Computed values

[r2SCAN] ordered SrSn0.5Ge0.5(100) slab (No. 11), Sn termination above Sr: WF = 3.41 eV
[r2SCAN] Cu1 In1(10-10) slab (No. 191), a half layer of Cu1 In1 termination above In: WF = 4.35 eV